crystal, symmetry, method, result
Ni2MoO5, Ama2, r²SCAN+U, formation energy -1.48 eV/atom
Fe6NiRh4Ga, P2/m, r²SCAN, volume 12.9 Å³/atom